Simulation summary

RPBE//r2SCAN+rVV10 predicts that the etch step *Ru + *F → RuF(g) (the Ru is an adatom, and takes F from the terrace) on Ru(0001) with its terrace covered by 1.0 F per nm² (periodic surface cell, 1.01 nm² in area) (remark: not checked against measurements; its electronic state is in doubt; the open-shell product is less sure) has an overall reaction energy to the desorbed products of 4.06 eV, a desorption energy (E_des) of the gas-phase product of 3.95 eV and an energy to desorb the gaseous product from its lowest-energy adsorbed form found of 5.04 eV. LAK on r2SCAN geometries predicts that a Ga atom (bonded to 4 O; 3.71 Å from the defect) at interstitial H (charge -1; as H on metal; nearest metals In at 1.7 Å, Zn at 3.2 Å, Ga at 3.4 Å, Ga at 3.7 Å and Zn at 3.8 Å) in amorphous InGaZnO4 of low density (4.75 g/cm³) (remark: such values missed their lab check; a learned potential made the glass; usually not the lowest form at this charge) has a C_Q(⁷¹Ga) of 23.5 MHz. LDA gives wurtzite Ga0.75Sc0.25N alloyed with Lu at 8.33% of the cation sites (stress-free, Ga32Sc12Lu4N48 SQS supercell, one configuration) (remark: not checked against measurements) a cell parameter a of 3.287 Å and a c-axis lattice constant of 5.145 Å. CCSD(T)//PBE0-D3(BJ) gives the gas-phase reaction MoO2Cl2(OMe2) → MoO2Cl2 + Me2O an enthalpy of bond dissociation at 298 K of 50.6 kJ mol⁻¹. HSE06 predicts that diffusion of interstitial B in Ga1 N1 (path: the lowest for long-range travel within one plane, charge +1) (remark: not checked against measurements) has a migration energy barrier of 1.35 eV. r2SCAN + Boltzmann transport with a constant relaxation time gives rutile IrO2 (r²SCAN geometry) (remark: this method missed its lab check on Hall coefficients for a constant mean free path) a 295 K ordinary Hall coeff. (low field, B along a, − for electrons, + for holes) of 2.49 ×10⁻¹⁰ m³/C, a RH (ordinary, B → 0, B ∥ c, T = 295 K, negative if electron-like) of -1.09 ×10⁻¹⁰ m³/C and an orientation-averaged normal Hall coefficient at 295 K (low field, negative for n-type conduction) of 1.30 ×10⁻¹⁰ m³/C. optB88-vdW//rev-vdW-DF2 gives Al(C2H5)3F on the Al/Ir-terminated (110) surface of IrAl (remark: the same calculation in rev-vdW-DF2 missed its lab check; a bond is so stretched that an adsorbate may be little more than its pieces) a formation energy w.r.t. Al(s) + CH4(g) + HF(g) + H2(g) of 0.86 eV. B3LYP-D4/C-PCM predicts that the second transition state in the aqueous cleavage of the Si-O bond of SiF2-O in the ring SiF2O(SiH2O) (a cluster model of strained SiO2) by OH⁻ (3 further explicit waters, etchant at 1 mol/L, associative path; at this point: Si-O breaks) has a distance between the central Si and the leaving O of 2.197 Å and an imaginary frequency magnitude of 182 cm-1. ωB97M-V//ωB97X-D3(BJ) predicts that gaseous GeMe(NMe2) (name: (dimethylamido)(methyl)germanium) has a cation energy change on optimisation from the neutral molecule's geometry of -0.41 eV. a collision-limit estimate on ωB97M(2)//PBE0-D3(BJ) with Lindemann falloff gives the gas-phase reaction cyclo[C(CHCH2)CHCHCHCHCH] → cyclo[C(CHCH)CHCHCHCHCH] + H (remark: not checked against measurements) a lg(k_upper / s⁻¹) at 300 °C, 100 Pa of N2 of -25.6. HSE06 gives oxygen interstitial (O_i) in a-In-Ga-Zn-O with In:Ga:Zn = 1:3:6 (at a site where it rests at charge 0 as a peroxide ion, with O bonded to Ga at 2.25 Å, In at 2.27 Å, and O bonded to Ga at 1.92 Å, Zn at 2.03 Å, Zn at 2.27 Å) (remark: a learned potential made the glass; not checked against measurements, and a related check on crystals missed; a single hole may be bound too weakly; one site in one model) an Ec − ε(0/−1) of 0.63 eV, an Ec − ε(−1/−2) of 1.22 eV, an ε(0/−1) − Ev of 2.01 eV and an ε(−1/−2) − Ev of 1.42 eV. LDA gives wurtzite Al0.75Sc0.25N with Zr on 6.25% of the cation sites and compensating vacancies on 2.08% of the cation sites (stress-free, one quasi-random Al32Sc12Zr3N48 cell, lowest unconstrained path found for polarization reversal in 48 formula units) (remark: not checked against measurements) a polarization switching barrier of 46.4 meV per formula unit.